Relaxed structures from a DFT study of a Si vacancy near the interface of Si4O5N2 on Si(001)

They can include metastable forms and reference structures, such as a clean host or a free molecule. Learned potentials proposed many of the starting structures, and made any amorphous part.

A periodic cell (H6N22O54Si153, charge -1, net moment 1 μB), relaxed in r2SCAN:
235
Lattice="11.5491 0 0 0 11.5491 0 -0.5436 -0.5228 28.8671" pbc="T T T"
O 10.901 7.292 0.132
O 3.296 11.341 0.322
O 0.39 11.372 0.311
Si 10.293 11.429 0.51
Si 9.299 3.847 0.552
O 5.149 6.047 0.601
Si 4.939 11.264 0.625
Si 2.196 3.581 0.663
Si 4.571 7.558 0.658
Si 5.19 3.302 0.826
Si 9.462 7.46 0.983
Si 2.271 7.619 1.026
Si 1.842 11.376 1.131
Si 9.553 1.806 1.821
O 5.548 8.1 1.844
Si 5.466 5.255 2.046
Si 1.792 5.553 2.031
Si 9.544 9.591 1.97
Si 5.475 1.477 2.141
Si 1.836 1.853 2.247
Si 9.376 5.53 2.215
Si 5.525 9.689 2.301
Si 1.817 9.453 2.399
Si 7.57 1.748 3.283
Si 11.346 1.887 3.425
Si 7.389 5.627 3.424
Si 11.394 5.586 3.433
Si 7.605 9.682 3.414
Si 3.646 5.59 3.521
Si 11.331 9.483 3.53
Si 3.693 1.753 3.652
Si 3.686 9.602 3.767
Si 7.486 7.634 4.725
Si 11.349 -0.069 4.806
Si 7.482 3.681 4.761
Si 11.343 7.526 4.827
Si 7.564 -0.031 4.854
Si 3.688 3.72 4.938
Si 11.365 3.735 4.874
Si 3.69 7.543 4.897
Si 3.635 -0.064 5.088
Si 9.465 -0.065 6.225
Si 9.403 3.739 6.188
Si 1.721 7.568 6.207
Si 5.628 7.594 6.217
Si 9.396 7.568 6.158
Si 1.652 -0.074 6.286
Si 5.641 -0.066 6.287
Si 1.73 3.722 6.26
Si 5.626 3.719 6.252
Si 9.432 9.514 7.537
Si 1.701 1.827 7.648
Si 9.442 1.84 7.608
Si 1.724 5.668 7.608
Si 5.629 5.671 7.6
Si 9.406 5.67 7.569
Si 1.688 9.508 7.562
Si 5.601 9.518 7.597
Si 5.6 1.841 7.671
Si 3.619 9.533 8.912
Si 7.532 9.528 8.947
Si 11.341 9.524 8.939
Si 3.628 1.826 9.001
Si 7.536 1.83 9.003
Si 11.349 1.838 9.008
Si 3.667 5.687 8.963
Si 7.526 5.681 8.988
Si 11.337 5.685 8.964
Si -0.19 -0.114 10.341
Si 3.619 -0.129 10.325
Si 7.518 -0.113 10.346
Si 3.612 7.64 10.317
Si 7.539 7.624 10.331
Si 11.35 7.633 10.325
Si 3.608 3.769 10.358
Si 7.545 3.761 10.353
Si 11.353 3.763 10.351
Si 5.578 3.717 11.644
Si 5.566 7.693 11.625
Si 1.729 -0.137 11.744
Si 5.547 -0.144 11.67
Si 9.446 -0.112 11.71
Si 9.465 3.77 11.738
Si 1.696 7.64 11.746
Si 9.458 7.668 11.713
Si 1.678 3.816 11.786
Si 5.509 5.719 12.848
Si 5.553 1.776 13.013
Si 9.568 5.736 13.038
Si 1.72 1.824 13.069
Si 9.447 1.814 13.066
Si 5.596 9.543 13.132
Si 9.516 9.566 13.137
Si 1.59 5.77 13.206
Si 1.664 9.519 13.192
Si 7.488 5.783 14.035
Si 3.675 5.708 14.311
Si 7.472 1.718 14.367
Si 3.663 1.833 14.423
Si -0.187 1.768 14.453
Si 3.668 9.479 14.515
Si 7.568 9.633 14.498
Si -0.225 9.245 14.626
Si 11.232 5.826 14.854
Si 7.328 3.845 15.267
Si 7.608 7.548 15.565
Si -0.184 -0.223 15.726
Si 3.616 3.822 15.732
Si 3.723 -0.083 15.796
Si -0.274 3.618 15.889
Si 3.778 7.487 15.858
Si 7.631 -0.023 16.042
Si 9.64 6.874 16.565
Si 9.056 3.75 16.747
Si 5.634 4.44 16.782
Si 1.753 6.735 16.844
Si 5.837 6.792 16.913
Si 1.725 0.182 16.984
H 1.727 1.677 17.048
Si 1.714 4.281 17.091
Si 5.578 -0.049 17.265
Si 9.732 -0.04 17.413
N 9.225 5.329 17.392
O 8.258 2.665 17.762
O 1.341 7.766 18.079
O 5.353 10.074 18.119
N 9.905 7.549 18.218
O 6.027 3.926 18.332
N 5.637 1.299 18.437
O 9.599 10.182 18.35
O 10.233 1.089 18.535
O 6.262 6.935 18.499
Si 6.867 2.562 18.602
O 2.051 3.628 18.569
Si 9.726 5.963 18.861
Si 9.487 8.854 19.247
Si 1.856 -0.112 19.304
O 11.125 5.347 19.419
O 3.411 8.598 19.438
Si 1.797 8.301 19.544
Si 4.436 9.866 19.464
N 3.567 -0.181 19.6
Si 4.54 1.24 19.798
Si 7.181 7.064 19.821
N 7.881 8.651 19.857
Si 10.876 1.247 20.026
N 1.055 1.413 19.952
Si 1.935 2.961 20.04
N 1.199 9.914 19.963
O 7.367 2.32 20.118
N 8.535 5.954 20.072
N 3.49 2.443 20.595
O 1.367 7.03 20.555
O 10.427 8.916 20.639
O 7.582 -0.321 20.729
O 5.468 9.613 20.688
Si 0.451 5.641 20.759
O 10.613 -0.102 20.876
O 10.168 2.421 20.902
H 6.227 6.889 20.917
Si 7.079 9.702 20.935
O 1.322 4.233 20.963
Si -0.076 10.1 21.103
Si 7.053 1.144 21.212
N 5.376 1.067 21.353
Si 9.034 5.63 21.676
N 10.768 5.85 21.991
H 2.932 0.428 22.104
Si 3.892 1.534 22.079
O 8.64 4.132 22.148
Si 9.252 2.643 22.239
O 8.005 1.609 22.437
O 8.104 6.64 22.544
O 7.367 9.216 22.476
O 0.577 10.29 22.604
O 5.643 7.449 23.338
Si 7.241 7.802 23.256
O 3.942 2.011 23.641
O 10.144 2.471 23.571
H 1.301 4.774 23.694
Si 10.96 6.153 23.68
O 10.781 7.741 24.032
Si 1.003 10.853 24.096
H 7.057 4.394 24.301
N 0.859 5.463 24.288
O 3.227 8.09 24.32
O 2.496 -0.085 24.37
O 9.653 5.526 24.436
O 0.024 0.519 24.516
Si 4.713 7.52 24.663
Si 3.567 1.02 24.915
Si 10.497 1.653 24.913
N 7.832 7.756 24.873
N 7.106 4.952 25.143
N 0.872 9.468 25.095
O 4.605 6.03 25.342
Si 8.383 6.089 25.279
Si 10.898 8.741 25.313
O 4.902 0.253 25.422
O 9.784 9.904 25.433
Si 2.194 8.494 25.528
O 9.228 0.915 25.604
N 5.375 8.623 25.806
Si 1.343 5.543 25.944
O 11.059 2.736 25.966
Si 7.06 8.835 25.999
N 7.272 10.561 26.011
O 3.029 1.942 26.134
Si 5.731 5.146 26.144
O 1.817 7.067 26.206
Si 8.903 11.013 26.244
O 2.472 4.462 26.37
O 2.955 9.374 26.641
Si 5.928 -0.08 26.652
O 10.888 7.893 26.684
N 5.092 3.677 26.78
N 8.86 6.156 26.91
Si 3.398 3.287 27.005
N -0.005 5.24 26.982
Si 4.452 9.104 27.163
O 6.479 1.304 27.296
Si -0.393 3.596 27.328
O 6.287 6.037 27.395
Si 10.45 6.498 27.397
O 7.461 8.382 27.514
O 9.221 11.009 27.839
Si 6.07 2.761 27.924
Si 7.623 6.799 27.92
N 5.094 10.541 27.879
O 0.715 2.842 28.217
O 4.379 7.893 28.214
O 9.868 3.571 28.272
O 7.421 3.458 28.474
H 1.197 7.341 28.541
N 3.185 3.006 28.724

A periodic cell (H6N22O54Si153), relaxed in r2SCAN:
235
Lattice="11.5491 0 0 0 11.5491 0 -0.5436 -0.5228 28.8671" pbc="T T T"
O 10.91 7.297 0.128
O 0.402 11.342 0.298
O 3.312 11.311 0.319
Si 10.305 11.415 0.488
Si 9.308 3.847 0.575
O 5.182 6.017 0.596
Si 4.595 7.525 0.642
Si 4.956 11.243 0.621
Si 2.205 3.56 0.651
Si 5.208 3.285 0.825
Si 9.469 7.44 0.977
Si 2.292 7.569 1.007
Si 1.854 11.339 1.117
Si 9.564 1.781 1.814
O 5.574 8.068 1.827
Si 5.485 5.228 2.047
Si 1.801 5.513 2.03
Si 9.549 9.567 1.952
Si 5.488 1.451 2.132
Si 1.845 1.817 2.228
Si 9.377 5.518 2.231
Si 5.539 9.654 2.289
Si 1.822 9.404 2.368
Si 7.582 1.703 3.278
Si 11.359 1.837 3.414
Si 11.405 5.54 3.431
Si 7.395 5.586 3.44
Si 7.617 9.636 3.403
Si 3.657 5.536 3.515
Si 11.34 9.429 3.504
Si 3.7 1.702 3.637
Si 3.689 9.538 3.736
Si 7.495 7.591 4.726
Si 7.576 -0.087 4.842
Si 7.493 3.626 4.765
Si 11.356 7.476 4.816
Si 11.361 11.416 4.783
Si 3.703 3.661 4.934
Si 11.379 3.68 4.868
Si 3.697 7.488 4.882
Si 3.638 11.414 5.053
Si 9.412 7.503 6.147
Si 9.421 3.67 6.185
Si 1.734 7.502 6.196
Si 5.631 7.526 6.205
Si 5.64 11.389 6.25
Si 9.481 11.408 6.206
Si 5.635 3.639 6.261
Si 1.745 3.652 6.255
Si 1.664 11.392 6.258
Si 9.449 9.439 7.529
Si 1.72 1.734 7.62
Si 5.596 1.718 7.642
Si 9.463 1.754 7.59
Si 1.738 5.601 7.598
Si 5.633 5.608 7.593
Si 9.419 5.604 7.56
Si 1.705 9.435 7.554
Si 5.606 9.439 7.588
Si 3.63 9.45 8.911
Si 7.544 9.425 8.931
Si 11.359 9.439 8.933
Si -0.17 1.727 8.984
Si 3.634 1.708 8.987
Si 7.539 1.687 8.951
Si 3.673 5.616 8.963
Si 7.534 5.604 8.973
Si 11.351 5.609 8.953
Si 7.489 3.624 10.246
Si -0.173 3.658 10.298
Si 3.626 3.66 10.309
Si 7.541 7.54 10.343
Si -0.178 7.554 10.328
Si 3.624 7.572 10.333
Si 7.56 11.312 10.34
Si -0.154 11.332 10.351
Si 3.639 11.312 10.35
Si 9.411 3.545 11.553
Si 5.576 3.635 11.613
Si 1.713 3.706 11.725
Si 9.482 7.549 11.715
Si 5.571 7.61 11.653
Si 5.598 11.31 11.659
Si 9.494 11.269 11.731
Si 1.702 7.564 11.773
Si 1.742 11.282 11.792
Si 9.431 5.472 12.797
Si 5.426 5.619 12.851
Si 1.759 1.739 13.042
Si 5.601 1.692 12.975
Si 9.415 1.682 13.011
Si 1.667 5.636 13.141
Si 5.633 9.48 13.145
Si 9.539 9.414 13.237
Si 1.754 9.396 13.316
Si 7.447 5.685 13.955
Si -0.199 1.671 14.346
Si 7.489 1.661 14.383
Si 3.717 1.778 14.37
Si 11.161 5.361 14.368
Si 3.653 5.741 14.411
Si 7.587 9.543 14.55
Si 3.775 9.365 14.598
Si -0.179 9.342 14.829
Si 7.341 3.803 15.269
Si 7.781 7.412 15.5
Si 3.731 3.755 15.688
Si -0.212 -0.12 15.84
Si 3.766 -0.107 15.779
Si 11.203 3.454 15.801
Si 9.956 6.488 16.029
Si 3.802 7.461 16.022
Si 7.632 -0.055 16.078
Si 9.045 3.78 16.776
Si 5.682 4.471 16.802
Si 5.931 6.818 16.83
Si 1.764 3.43 16.915
Si 1.771 0.137 16.996
H 1.824 1.762 16.955
Si 11.186 8.047 17.131
Si 5.577 0.006 17.298
N 9.355 5.39 17.314
Si 9.683 0.058 17.533
O 8.272 2.717 17.804
O 1.053 8.362 17.922
O 5.33 10.157 18.171
N 5.631 1.372 18.449
O 6.057 3.992 18.365
O 6.344 7.049 18.413
O 2.011 3.687 18.5
N 10.05 7.83 18.491
O 10.247 1.225 18.579
Si 6.871 2.617 18.634
O 9.555 10.349 18.556
Si 9.751 6.141 18.777
O 11.118 5.441 19.334
O 3.256 8.775 19.338
Si 1.824 0.057 19.369
Si 1.637 8.553 19.449
Si 9.428 9.046 19.518
Si 4.357 9.966 19.471
N 3.533 -0.05 19.617
Si 4.536 1.348 19.819
Si 7.161 7.121 19.796
N 1.048 1.581 19.953
Si 1.951 3.107 20.032
N 8.55 6.045 19.987
N 7.81 8.728 19.971
N 1.099 10.139 20.022
Si 10.867 1.433 20.075
O 7.375 2.359 20.139
O 1.259 7.215 20.361
N 3.498 2.581 20.59
Si 0.429 5.787 20.663
O 5.349 9.665 20.72
O 7.503 -0.271 20.809
H 6.171 6.852 20.84
O 10.163 2.632 20.903
O 1.367 4.421 20.878
O 10.323 9.183 20.911
O 10.605 0.148 21.01
Si 6.953 9.767 21.02
Si -0.112 10.331 21.235
Si 7.032 1.221 21.262
N 5.35 1.176 21.377
Si 9.043 5.735 21.612
N 10.781 5.951 21.933
H 2.857 0.609 22.108
Si 3.872 1.666 22.101
O 8.621 4.258 22.146
Si 9.241 2.771 22.257
O 8.12 6.776 22.449
O 8.003 1.721 22.455
O 7.233 9.299 22.558
O 0.6 10.455 22.685
O 5.643 7.408 23.34
Si 7.22 7.837 23.263
O 10.15 2.533 23.568
Si 10.979 6.206 23.644
O 3.963 2.094 23.672
H 1.27 4.758 23.685
O 10.841 7.787 24.029
Si 1.027 10.951 24.19
H 7.056 4.435 24.269
N 0.86 5.478 24.264
O 3.237 8.108 24.316
O 2.535 -0.023 24.394
O 9.652 5.586 24.372
O 0.061 0.622 24.617
Si 4.715 7.515 24.665
Si 3.604 1.077 24.937
Si 10.471 1.719 24.929
N 7.846 7.773 24.861
N 7.119 4.972 25.123
N 0.893 9.528 25.128
Si 8.398 6.109 25.261
Si 10.921 8.783 25.315
O 4.935 0.298 25.425
O 4.605 6.03 25.352
O 9.801 9.943 25.4
Si 2.208 8.524 25.524
O 9.201 0.944 25.573
N 5.391 8.62 25.799
Si 1.35 5.563 25.927
O 10.973 2.815 25.989
Si 7.074 8.842 25.997
N 7.282 10.565 26.008
Si 5.747 5.151 26.138
O 3.04 1.973 26.155
O 1.804 7.094 26.176
Si 8.91 11.036 26.222
O 2.485 4.492 26.371
O 2.978 9.379 26.646
Si 5.947 -0.074 26.657
O 10.882 7.935 26.686
N 5.112 3.685 26.784
N 8.882 6.165 26.889
Si 3.413 3.319 27.016
N 0.013 5.275 26.98
Si 4.474 9.095 27.161
O 6.502 1.302 27.311
Si -0.388 3.644 27.354
O 6.307 6.038 27.388
Si 10.465 6.529 27.389
O 7.48 8.383 27.509
O 9.246 11.028 27.814
Si 6.092 2.764 27.924
Si 7.644 6.796 27.907
N 5.115 10.533 27.876
O 0.741 2.852 28.186
O 4.394 7.877 28.205
O 9.918 3.639 28.357
O 7.455 3.45 28.461
H 1.225 7.272 28.517
N 3.203 3.012 28.731

A periodic cell (H6N22O54Si153, charge +1, net moment 1 μB), relaxed in r2SCAN:
235
Lattice="11.5491 0 0 0 11.5491 0 -0.5436 -0.5228 28.8671" pbc="T T T"
O 10.91 7.297 0.134
O 0.399 11.345 0.302
O 3.31 11.315 0.32
Si 10.303 11.417 0.49
Si 9.306 3.848 0.574
O 5.179 6.017 0.598
Si 4.593 7.526 0.644
Si 4.953 11.244 0.62
Si 2.204 3.561 0.655
Si 5.206 3.285 0.827
Si 9.468 7.441 0.979
Si 2.288 7.572 1.006
Si 1.852 11.342 1.117
Si 9.56 1.784 1.814
O 5.565 8.067 1.836
Si 5.483 5.229 2.047
Si 1.797 5.517 2.03
Si 9.546 9.569 1.952
Si 5.484 1.452 2.134
Si 1.842 1.818 2.231
Si 9.375 5.519 2.232
Si 5.534 9.655 2.288
Si 1.818 9.406 2.368
Si 7.578 1.706 3.276
Si 11.354 1.841 3.414
Si 11.402 5.544 3.431
Si 7.392 5.59 3.438
Si 7.613 9.64 3.4
Si 3.652 5.54 3.514
Si 11.335 9.433 3.504
Si 3.697 1.705 3.638
Si 3.684 9.542 3.735
Si 7.489 7.596 4.721
Si 7.569 -0.083 4.839
Si 7.486 3.63 4.761
Si 11.35 7.481 4.814
Si 11.354 11.422 4.783
Si 3.697 3.665 4.932
Si 11.373 3.684 4.867
Si 3.691 7.492 4.879
Si 3.632 11.418 5.053
Si 9.404 7.509 6.143
Si 9.412 3.675 6.181
Si 1.728 7.508 6.192
Si 5.625 7.531 6.2
Si 5.634 11.393 6.247
Si 9.471 11.414 6.205
Si 5.629 3.644 6.258
Si 1.739 3.657 6.252
Si 1.658 11.398 6.256
Si 1.696 9.44 7.548
Si 9.439 9.444 7.525
Si 1.712 1.739 7.617
Si 5.587 1.723 7.638
Si 9.45 1.761 7.588
Si 1.731 5.607 7.592
Si 5.625 5.613 7.587
Si 9.41 5.61 7.554
Si 5.599 9.444 7.584
Si 11.342 5.615 8.944
Si 7.534 9.43 8.928
Si 11.35 9.446 8.925
Si 3.622 9.457 8.904
Si 3.626 1.715 8.984
Si 7.524 1.696 8.952
Si 11.368 1.735 8.975
Si 3.666 5.621 8.956
Si 7.525 5.61 8.968
Si 7.476 3.636 10.248
Si -0.187 3.664 10.287
Si 3.615 3.67 10.306
Si 7.533 7.543 10.339
Si -0.193 7.561 10.316
Si 3.613 7.578 10.323
Si -0.167 11.341 10.338
Si 3.628 11.318 10.345
Si 7.553 11.316 10.337
Si 9.401 3.546 11.546
Si 5.561 3.641 11.617
Si 5.558 7.62 11.645
Si 1.696 3.708 11.713
Si 9.473 7.553 11.711
Si 5.588 11.326 11.652
Si 9.488 11.275 11.725
Si 1.689 7.574 11.755
Si 1.726 11.3 11.778
Si 9.421 5.473 12.786
Si 5.432 5.634 12.853
Si 1.744 1.749 13.04
Si 5.597 1.701 12.98
Si 9.409 1.686 13.007
Si 1.621 5.645 13.117
Si 5.651 9.49 13.13
Si 9.534 9.419 13.228
Si 1.714 9.409 13.29
Si 7.447 5.681 13.96
Si -0.209 1.672 14.346
Si 7.489 1.659 14.382
Si 3.705 1.795 14.362
Si 11.139 5.349 14.367
Si 3.607 5.697 14.378
Si 3.748 9.477 14.536
Si 7.591 9.562 14.553
Si -0.193 9.35 14.829
Si 7.353 3.797 15.271
Si 7.817 7.424 15.478
Si 3.718 3.754 15.705
Si -0.22 -0.117 15.84
Si 3.763 -0.062 15.799
Si 11.195 3.448 15.809
Si 4.034 7.519 15.81
Si 9.967 6.481 16.041
Si 7.637 -0.047 16.087
Si 9.046 3.78 16.793
Si 5.692 4.446 16.803
Si 1.749 3.413 16.933
Si 6.029 6.782 16.862
Si 1.759 0.135 17.003
H 1.807 1.758 16.965
Si 11.192 8.045 17.143
Si 5.587 0.007 17.308
N 9.35 5.395 17.324
Si 9.686 0.055 17.545
O 8.268 2.718 17.813
O 1.094 8.309 17.895
O 5.33 10.147 18.154
O 6.051 3.983 18.367
O 6.365 7.04 18.437
N 5.634 1.366 18.457
O 2.016 3.68 18.509
N 10.07 7.828 18.502
O 10.249 1.223 18.582
Si 6.871 2.61 18.65
O 9.56 10.34 18.558
Si 9.762 6.138 18.793
O 11.129 5.432 19.336
O 3.269 8.757 19.306
Si 1.828 0.043 19.375
Si 1.65 8.532 19.441
Si 9.44 9.044 19.531
Si 4.364 9.955 19.464
N 3.538 -0.065 19.612
Si 4.538 1.335 19.832
Si 7.182 7.118 19.831
N 1.053 1.568 19.952
Si 1.957 3.094 20.044
N 8.563 6.04 20
N 7.821 8.726 19.978
N 1.103 10.116 20.006
Si 10.871 1.423 20.083
O 7.371 2.359 20.151
O 1.272 7.199 20.353
N 3.502 2.569 20.595
Si 0.436 5.775 20.673
O 5.357 9.654 20.707
O 7.507 -0.272 20.806
O 10.166 2.619 20.909
O 1.37 4.406 20.884
H 6.173 6.849 20.854
O 10.336 9.17 20.919
O 10.616 0.128 21.003
Si 6.959 9.765 21.027
Si -0.096 10.316 21.241
Si 7.035 1.215 21.276
N 5.352 1.162 21.385
Si 9.053 5.73 21.631
N 10.79 5.947 21.939
H 2.864 0.597 22.11
Si 3.877 1.656 22.115
O 8.625 4.251 22.146
Si 9.247 2.765 22.268
O 8.12 6.78 22.445
O 8.009 1.714 22.463
O 7.234 9.297 22.561
O 0.63 10.45 22.677
O 5.644 7.407 23.341
Si 7.221 7.836 23.272
O 10.159 2.532 23.573
O 3.965 2.092 23.678
H 1.242 4.722 23.711
Si 10.986 6.204 23.656
O 10.846 7.785 24.035
Si 1.036 10.947 24.193
H 7.057 4.427 24.278
N 0.865 5.476 24.27
O 3.24 8.107 24.318
O 2.543 -0.025 24.397
O 9.648 5.585 24.365
O 0.064 0.616 24.605
Si 4.716 7.513 24.668
Si 3.607 1.075 24.948
Si 10.48 1.715 24.934
N 7.85 7.771 24.866
N 7.12 4.97 25.128
N 0.896 9.526 25.129
Si 8.399 6.106 25.267
Si 10.924 8.783 25.322
O 4.941 0.3 25.431
O 4.606 6.028 25.354
O 9.804 9.942 25.404
Si 2.211 8.522 25.527
O 9.209 0.943 25.576
N 5.394 8.619 25.802
Si 1.352 5.562 25.935
O 10.989 2.812 25.989
Si 7.076 8.842 26.002
N 7.285 10.565 26.01
Si 5.747 5.15 26.142
O 3.039 1.971 26.162
O 1.804 7.094 26.178
Si 8.912 11.035 26.225
O 2.486 4.49 26.377
O 2.981 9.379 26.648
Si 5.952 -0.073 26.663
O 10.885 7.934 26.692
N 5.112 3.683 26.788
N 8.885 6.163 26.892
Si 3.413 3.318 27.022
N 0.014 5.273 26.986
Si 4.476 9.095 27.163
O 6.508 1.302 27.318
Si -0.387 3.641 27.357
O 6.307 6.038 27.391
Si 10.467 6.528 27.395
O 7.482 8.382 27.513
O 9.243 11.029 27.818
Si 6.092 2.763 27.928
Si 7.644 6.795 27.909
N 5.116 10.533 27.879
O 0.737 2.85 28.194
O 4.396 7.879 28.21
O 9.912 3.631 28.35
O 7.449 3.457 28.47
H 1.222 7.279 28.517
N 3.201 3.012 28.737

A periodic cell (H6N22O54Si153, charge +2), relaxed in r2SCAN:
235
Lattice="11.5491 0 0 0 11.5491 0 -0.5436 -0.5228 28.8671" pbc="T T T"
O 10.906 7.303 0.156
O 3.307 11.323 0.318
O 0.401 11.35 0.294
Si 10.307 11.419 0.492
Si 9.294 3.847 0.575
O 5.152 6.025 0.586
Si 4.572 7.535 0.649
Si 4.947 11.252 0.626
Si 2.194 3.556 0.653
Si 5.198 3.284 0.827
Si 9.465 7.451 1.003
Si 2.273 7.59 1.014
Si 1.85 11.351 1.117
Si 9.563 1.788 1.806
O 5.557 8.074 1.831
Si 5.473 5.238 2.033
Si 1.791 5.525 2.018
Si 9.553 9.584 1.956
Si 5.488 1.457 2.134
Si 1.839 1.824 2.233
Si 9.376 5.52 2.23
Si 5.536 9.663 2.284
Si 1.822 9.425 2.38
Si 7.586 1.719 3.259
Si 11.353 1.857 3.409
Si 7.387 5.608 3.414
Si 11.403 5.558 3.424
Si 7.618 9.654 3.385
Si 3.649 5.559 3.501
Si 11.34 9.457 3.511
Si 3.701 1.723 3.631
Si 3.694 9.568 3.741
Si 7.498 3.651 4.726
Si 7.499 7.611 4.697
Si 7.585 -0.067 4.815
Si 11.357 7.497 4.806
Si 11.363 11.448 4.785
Si 3.703 3.686 4.914
Si 11.378 3.702 4.856
Si 3.701 7.511 4.869
Si 3.65 11.449 5.059
Si 9.407 7.529 6.126
Si 9.474 -0.109 6.194
Si 1.747 3.683 6.231
Si 5.651 3.674 6.213
Si 9.411 3.702 6.157
Si 1.737 7.534 6.179
Si 5.645 7.554 6.178
Si 5.671 11.429 6.23
Si 1.671 -0.111 6.255
Si 5.657 5.628 7.549
Si 9.417 5.631 7.534
Si 1.712 9.472 7.53
Si 5.627 9.474 7.55
Si 9.445 9.469 7.502
Si 1.728 1.786 7.614
Si 5.646 1.776 7.601
Si 9.447 1.796 7.566
Si 1.748 5.63 7.571
Si 3.695 1.762 8.912
Si 11.354 1.786 8.945
Si 3.704 5.636 8.906
Si 11.354 5.637 8.913
Si 3.656 9.492 8.861
Si 7.547 9.47 8.912
Si 11.357 9.48 8.893
Si 7.551 1.772 8.973
Si 7.538 5.632 8.954
Si 3.667 7.595 10.247
Si -0.186 -0.159 10.286
Si 3.676 -0.165 10.261
Si 7.536 -0.18 10.312
Si -0.184 3.704 10.278
Si 3.705 3.685 10.254
Si 7.544 3.709 10.313
Si -0.173 7.586 10.267
Si 7.538 7.569 10.305
Si 1.763 -0.161 11.629
Si 5.579 -0.184 11.646
Si 1.768 3.653 11.59
Si 1.751 7.562 11.641
Si 5.574 7.649 11.625
Si 9.462 -0.174 11.681
Si 5.605 3.705 11.65
Si 9.47 3.693 11.664
Si 9.482 7.6 11.65
Si 1.76 5.563 12.921
Si 5.542 5.706 12.906
Si 9.537 5.656 12.947
Si 5.6 1.738 12.982
Si 1.744 1.754 13.008
Si 9.425 1.756 13.025
Si 1.803 9.496 13.026
Si 5.623 9.513 13.119
Si 9.457 9.479 13.099
Si 7.532 5.822 14.091
Si 3.69 1.781 14.349
Si 3.633 5.649 14.325
Si -0.195 1.69 14.371
Si 7.488 1.747 14.386
Si -0.097 5.499 14.351
Si -0.109 9.408 14.393
Si 3.681 9.463 14.488
Si 7.559 9.613 14.533
Si 7.314 3.887 15.295
Si 0.215 7.434 15.641
Si 3.678 3.72 15.71
Si 7.548 7.569 15.668
Si -0.217 -0.23 15.788
Si 3.74 -0.089 15.781
Si 11.212 3.556 15.792
Si 3.399 7.488 15.81
Si 7.627 -0.004 16.046
O 1.771 7.467 16.366
Si 9.039 3.89 16.763
Si 5.612 4.461 16.827
Si 9.657 7.134 16.804
Si 1.734 0.082 16.987
H 1.717 1.713 17.013
Si 1.718 3.395 16.961
Si 5.636 6.834 16.984
Si 5.586 -0.009 17.273
N 9.337 5.465 17.392
Si 9.665 -0.048 17.483
O 8.309 2.802 17.818
O 5.343 10.112 18.137
N 5.643 1.345 18.432
O 6.027 3.959 18.371
O 10.245 1.122 18.524
O 6.207 6.953 18.532
N 9.908 7.627 18.484
O 9.511 10.221 18.479
Si 6.897 2.609 18.623
O 1.972 3.641 18.551
Si 9.703 5.985 18.953
Si 1.842 -0.003 19.366
O 3.326 8.671 19.409
Si 9.394 8.924 19.445
O 11.112 5.343 19.452
Si 4.429 9.947 19.468
N 3.548 -0.115 19.596
Si 4.555 1.31 19.808
Si 7.11 7.027 19.883
Si 10.838 1.352 20.031
N 1.034 1.484 19.956
Si 1.86 8.512 20.019
N 7.79 8.632 19.977
O 7.397 2.297 20.119
Si 1.943 3.013 20.066
N 8.468 5.896 20.105
N 1.152 10.029 20.125
O 1.312 7.095 20.494
N 3.491 2.497 20.591
O 5.37 9.623 20.73
O 7.519 -0.341 20.763
Si 0.39 5.622 20.806
O 10.339 9.057 20.822
O 10.553 0.036 20.917
O 10.154 2.543 20.886
O 1.359 4.295 20.967
H 6.137 6.812 20.952
Si 6.985 9.702 21.033
Si 7.055 1.149 21.236
Si -0.192 10.247 21.265
N 5.371 1.117 21.351
Si 8.988 5.639 21.73
N 10.744 5.871 22.016
H 2.912 0.491 22.092
Si 3.894 1.579 22.104
O 8.606 4.148 22.22
Si 9.253 2.672 22.27
O 8.029 1.608 22.437
O 8.085 6.712 22.523
O 7.269 9.255 22.566
O 0.521 10.421 22.697
Si 7.205 7.811 23.318
O 5.621 7.418 23.359
O 10.189 2.453 23.552
O 3.957 2.038 23.654
Si 10.956 6.169 23.727
H 1.109 4.599 23.822
O 10.82 7.758 24.048
Si 1.006 10.922 24.216
H 7.06 4.377 24.334
N 0.856 5.457 24.299
O 3.22 8.102 24.32
O 2.52 -0.056 24.373
O 9.62 5.549 24.421
O 0.062 0.592 24.657
Si 4.696 7.511 24.692
Si 3.588 1.043 24.942
N 7.83 7.756 24.905
Si 10.475 1.694 24.958
N 0.874 9.495 25.127
N 7.093 4.963 25.156
Si 8.37 6.089 25.317
Si 10.899 8.765 25.337
O 4.92 0.272 25.426
O 4.585 6.028 25.371
O 9.788 9.932 25.401
Si 2.197 8.512 25.54
O 9.194 0.933 25.584
N 5.373 8.622 25.815
O 10.972 2.825 25.978
Si 1.345 5.553 25.968
Si 7.054 8.836 26.032
N 7.271 10.557 26.016
O 3.022 1.959 26.14
Si 5.721 5.147 26.167
O 1.797 7.085 26.19
Si 8.898 11.023 26.234
O 2.472 4.472 26.387
O 2.961 9.39 26.645
Si 5.938 -0.078 26.665
O 10.867 7.918 26.702
N 5.094 3.673 26.791
N 8.866 6.157 26.934
Si 3.4 3.296 27.023
N 0.004 5.267 27.012
Si 4.453 9.105 27.174
O 6.495 1.303 27.302
Si -0.397 3.631 27.365
O 6.288 6.043 27.406
Si 10.453 6.518 27.424
O 7.458 8.382 27.543
O 9.24 11.015 27.819
Si 6.082 2.758 27.93
Si 7.622 6.796 27.947
N 5.103 10.539 27.882
O 0.729 2.832 28.189
O 4.366 7.886 28.211
O 9.898 3.618 28.346
O 7.438 3.455 28.468
H 1.206 7.315 28.528
N 3.191 2.991 28.733
